DFT results

4H-SiC (P6₃mc), cobalt interstitial, 4H polytype, charge +1, spin 1, about C3v symmetry, nucleus: Si with 4 C at 1.88 to 1.90 Å, 3.78 Å from the atom with the most spin, mean of 3 alike by HSE06 (remark: the isotropic part lacks core polarization) => smallest-magnitude principal value of the ²⁹Si hyperfine tensor -5.68 MHz, intermediate-magnitude principal value of the ²⁹Si hyperfine tensor -5.99 MHz, silicon-29 hyperfine interaction along the principal axis of strongest coupling -7.89 MHz
diamond cubic Si (Fd3̄m), vacancy-vacancy pair (V_Si–V_Si), charge -1, spin 1/2, about Cs symmetry, nucleus: Si with 4 Si at 2.36 to 2.40 Å, 4.32 Å from the atom with the most spin, mean of 2 alike by HSE06 (remark: the ground state is unsure; may not be the lowest state of this charge; may be spin-contaminated; not the lowest state that a search found; the isotropic part lacks core polarization) => smallest-magnitude principal value of the ²⁹Si hyperfine tensor -26.6 MHz, intermediate-magnitude principal value of the ²⁹Si hyperfine tensor -27.6 MHz, silicon-29 hyperfine interaction along the principal axis of strongest coupling -40.0 MHz
Si2N2O (Cmc21), C on N's site next to a vacancy of O, charge 0, spin 1/2, about C1 symmetry, nucleus: Si with 1 O at 1.63 Å and 3 N at 1.71 to 1.73 Å, 4.43 Å from the atom with the most spin by HSE06 (remark: the isotropic part lacks core polarization) => smallest-magnitude principal value of the ²⁹Si hyperfine tensor -5.77 MHz, intermediate-magnitude principal value of the ²⁹Si hyperfine tensor -5.87 MHz, silicon-29 hyperfine interaction along the principal axis of strongest coupling -7.79 MHz
β-Si₃N₄ (P6₃/m), vacancy-phosphorus pair (V_N–P_Si), charge -1, spin 1/2, on the N site with 3 Si at a mean 1.74 Å, about C1 symmetry, nucleus: Si with 4 N at 1.73 to 1.74 Å, 5.03 Å from the atom with the most spin by HSE06 (remark: this charge is never the stable one; the isotropic part lacks core polarization) => smallest-magnitude principal value of the ²⁹Si hyperfine tensor -45.9 MHz, intermediate-magnitude principal value of the ²⁹Si hyperfine tensor -46.1 MHz, silicon-29 hyperfine interaction along the principal axis of strongest coupling -53.5 MHz
alpha-quartz SiO2 (P3221), S on O's site, charge +1, spin 1/2, about C1 symmetry, nucleus: Si with 3 O at 1.58 to 1.59 Å and 1 S at 2.17 Å, 2.17 Å from the atom with the most spin, mean of 2 alike by HSE06 (remark: the isotropic part lacks core polarization) => smallest-magnitude principal value of the ²⁹Si hyperfine tensor 19.8 MHz, intermediate-magnitude principal value of the ²⁹Si hyperfine tensor 19.9 MHz, silicon-29 hyperfine interaction along the principal axis of strongest coupling 21.3 MHz
zinc blende SiGe, vacancy-phosphorus pair (V_Si–P_Ge), an ordered alloy, charge 0, spin 1/2, about Cs symmetry, nucleus: Si with 4 Ge at 2.39 to 2.41 Å, 2.4 Å from the atom with the most spin, mean of 2 alike by HSE06 (remark: the isotropic part lacks core polarization) => smallest-magnitude principal value of the ²⁹Si hyperfine tensor -3.49 MHz, intermediate-magnitude principal value of the ²⁹Si hyperfine tensor -5.77 MHz, silicon-29 hyperfine interaction along the principal axis of strongest coupling -17.4 MHz